Simulation summary

At the HSE06 level, a Heᵢ⁰ center in ZrIn₆ (Fm3̄m, no. 225) (In-rich limit, 28-atom supercell) (remark: doubtful: it includes the strain energy of another functional's geometry) shows a formation energy of 0.39 eV.
At the vdW-DF-cx level, a neutral Pt vacancy in ScRhPt2 (P4/mmm) (32-atom cell, from the pure elements) (remark: doubtful: it includes the strain energy of another functional's geometry) shows a formation energy of 2.80 eV.
According to r2SCAN+D3(BJ), a neutral Ag-on-Na antisite in NaAg3S2 (Fd-3m) (24-atom cell, from the pure elements) (remark: doubtful: it includes the strain energy of another functional's geometry) has a formation energy of 2.37 eV.
According to r2SCAN+D3(BJ), a Vac_In⁰ center in MgInAl (I4mm, no. 107) (pure-element reservoirs, 27-atom supercell) (remark: doubtful: it includes the strain energy of another functional's geometry) has a formation energy of 0.73 eV.
According to PBEsol, a Vac_In⁰ center (site 4 of 5) in Ag₃In₅ (Pmm2, no. 25) (In-rich limit, 32-atom supercell) has a formation energy of 0.37 eV.
According to r2SCAN+rVV10, a neutral Ge-on-Cl antisite (site 2 of 2) in Li2PbGeCl6 (R3) (40-atom cell, from the pure elements) has a formation energy of 4.51 eV.
At the r2SCAN level, a Nᵢ⁰ center in La₃Ir₄P₄ (Immm, no. 71) (pure-element reservoirs, 33-atom supercell) shows a formation energy of 0.44 eV.
According to HSE06, a Vac_Zr⁰ center in a sheet of Zr₂TaS₆ (pure-element reservoirs, 27-atom supercell) (remark: doubtful: it includes the strain energy of another functional's geometry) has a formation energy of 6.52 eV.